Calculated properties

According to GGA-PBEsol, V4FeO4 in I4/m (remark: doubtful) has a formation energy from the elements of -1.42 eV per atom.

According to rVV10, PtTeSe in P-3m1 has a formation energy from the elements of -0.32 eV per atom.

At the LDA level, HfFeCo4 in F-43m (remark: doubtful: it includes the strain energy of another functional's geometry) shows a formation energy from the elements of -0.20 eV per atom.

According to MACE-MPA-0 (machine-learned potential), Y3IrZn2 in P4/mmm has a formation energy from the elements of -0.54 eV per atom.

According to LDA, ordered Sc2S0.5Se0.5Te2 in Cm (remark: doubtful: it includes the strain energy of another functional's geometry) has a formation energy from the elements of -1.44 eV per atom.

According to LDA, SnZnO2 in P4mm (remark: doubtful: it includes the strain energy of another functional's geometry) has a formation energy from the elements of -1.38 eV per atom.

At the PET-OMat-S (machine-learned potential) level, Ti2HfVN4 in R3m shows a formation energy from the elements of -1.57 eV per atom.

At the MACE-MPA-0 (machine-learned potential) level, Hf4VCrN4 in Cm shows a formation energy from the elements of -1.33 eV per atom.

According to LDA, ordered Mg0.5Cd0.5GeAs2 in P1 (remark: doubtful: it includes the strain energy of another functional's geometry) has a formation energy from the elements of -0.13 eV per atom.

At the r2SCAN+D3(BJ)-ATM level, K3Na2AuO2Te in P-4m2 shows a formation energy from the elements of -1.17 eV per atom.

According to MACE-MPA-0 (machine-learned potential), Hf3S2Te4 in P3m1 (remark: doubtful: it includes the strain energy of another functional's geometry) has a formation energy from the elements of -1.08 eV per atom.

At the vdW-DF level, Hg3Cu7 in C2/m (remark: doubtful: it includes the strain energy of another functional's geometry) shows a formation energy from the elements of 0.00 eV per atom.

At the HSE06 level, ScBi2Se4 in R-3m (remark: doubtful: it includes the strain energy of another functional's geometry) shows a formation energy from the elements of -0.76 eV per atom.

According to PET-OMat-S (machine-learned potential), CrIr7 in Fm-3m has a formation energy from the elements of -0.10 eV per atom.

At the GGA-PBEsol level, strontium iron niobate in Fm-3m shows a formation energy from the elements of -2.63 eV per atom.

At the LDA level, CoNiB2 in Amm2 (remark: doubtful: it includes the strain energy of another functional's geometry) shows a formation energy from the elements of -0.37 eV per atom.

At the HSE06 level, Ti2InC in R3m (remark: doubtful: it includes the strain energy of another functional's geometry) shows a formation energy from the elements of -0.79 eV per atom.

At the r²SCAN level, Rb2PdHg2Cl8 in C2/m shows a formation energy from the elements of -1.24 eV per atom.

At the GGA-PBEsol level, Hf4WC2N3 in I4mm shows a formation energy from the elements of -1.30 eV per atom.

At the PET-OMat-S (machine-learned potential) level, Y2NiPdSi in Imm2 shows a formation energy from the elements of -0.77 eV per atom.

According to OFR2, Hf4MoGa in P4/mcc has a formation energy from the elements of -0.16 eV per atom.

At the rSCAN level, RbCuGe2 in P42/mmc shows a formation energy from the elements of 0.46 eV per atom.

According to HSE06+D3(BJ), TaCl3Br in C2/m has a formation energy from the elements of -1.42 eV per atom.

At the GGA-PBEsol level, BAl2N2As in P3m1 shows a formation energy from the elements of -0.90 eV per atom.

At the r²SCAN level, TiCo2PtSi4 in Pm shows a formation energy from the elements of -0.37 eV per atom.

At the rSCAN level, wurtzstannite copper zinc tin selenide (remark: doubtful: it includes the strain energy of another functional's geometry) shows a formation energy from the elements of -0.47 eV per atom. In the lab, Cu2ZnSnSe4 (I-4) shows a formation enthalpy of -391.91 kJ/mol (298 K, calorimetry from elements).

According to LDA, Pt7Pd in Fm-3m (remark: doubtful: it includes the strain energy of another functional's geometry) has a formation energy from the elements of 0.01 eV per atom.

According to r²SCAN, CuSn5Sb4 in I4/mmm has a formation energy from the elements of 0.13 eV per atom.

According to GGA-PBEsol, Ba3Sn2O7 in Cmmm has a formation energy from the elements of -2.35 eV per atom.

At the PET-OMat-S (machine-learned potential) level, Eu2BiSb2 in Immm shows a formation energy from the elements of -0.80 eV per atom.

According to PET-MAD-S 1.6 (machine-learned potential), Sr2Zn3GaSn4 in P-4m2 has a formation energy from the elements of -0.39 eV per atom.

According to optPBE-vdW, Ru2Co4Ag in R3m (remark: doubtful: it includes the strain energy of another functional's geometry) has a formation energy from the elements of 0.29 eV per atom.